Calculated properties

Nb (space group Im-3m), La on Nb's site; r2SCAN meta-GGA; relaxation volume in a 216-site supercell 8.9 Å^3; separation between the defect atom and its nearest Nb neighbour 2.96 Å; Bader net charge of the lanthanum atom forming the defect 0.17 e
Ni2Si (space group Pnma), Si on Ni's site paired with interstitial Ni, most stable configuration found; r2SCAN meta-GGA; relaxation volume in a 144-site supercell 17.5 Å^3; Bader charge of the Si antisite atom 0.93 e; QTAIM charge of the Ni interstitial atom -1.43 e
Al (space group Fm-3m), point defect Zr_{Al}; RPBE (remark: the same calculation in PBEsol missed its lab check); relaxation volume 8.2 Å^3; dE_f/dε for biaxial strain in the (111) plane, tension positive -42 meV/%; strain coefficient of the formation energy for uniaxial stress along [100], tension positive -11 meV/%
cubic diamond (C), point defect Ga_{i}, at the lowest point of the migration energy curve; HSE06 hybrid DFT (remark: a rival form or path lies close; the same calculation in r2SCAN missed its lab check); defect relaxation volume in charge state +1 at E_F = E_VBM 19.9 Å^3; relaxation volume for q = +1, E_F at the CBM 20.8 Å^3